DFT results

1. Cu2CdSiTe2Se2 (space group Fmm2), temperature: 600, carriers: electrons, doping: 19: r²SCAN AMSET electron mobility along the second-best axis at 600 K 186 cm² V⁻¹ s⁻¹, POP share of the total electron scattering rate at 600 K (pure crystal) 92 %, 1/τ_POP (electrons, pure crystal, 600 K) 43.4 per ps, electron mobility at n = 10¹⁹ cm⁻³ and 600 K (AMSET) 134 cm² V⁻¹ s⁻¹, electrical conductivity σ calculated with AMSET for 10¹⁹ cm⁻³ electron doping at 600 K 214 S/cm, peak n-type thermoelectric power factor S²σ at 600 K along the most favorable axis, from AMSET 16.3 μW/(cm K²)
2. Mg4TiN4 (space group Cmcm): HSE calculated E_gap 3.11 eV
3. Ta8Mo (space group I4/mmm): r²SCAN volumetric mass density 16.09 g/cm3, formation energy with respect to competing phases 17 meV/atom, cohesive energy per atom 7.69 eV per atom, total DOS at the Fermi energy 1.11 per eV per atom
4. Fe3Co4Ge2 (space group P-3m1): r²SCAN bulk modulus 180 GPa
5. LiNb2O5 (space group P1): r²SCAN atomic volume 11.5 Å3/atom
6. KGe3As3 (space group Pnma): r2SCAN+rVV10 atomic volume 25.3 Å3/atom
7. Y4IrCd (space group F-43m): r²SCAN net spin moment 0.00 μB per atom
8. CdGa4As4S (space group Cm): r2SCAN+rVV10 net spin moment 0.00 μB per atom